First-principles data

Task: estimate the r²SCANh result for rhombohedral Sr27Se20S6 (R-3m).
Answer: density 4.23 g cm⁻³ and energy above the convex hull of competing phases 12 meV atom⁻¹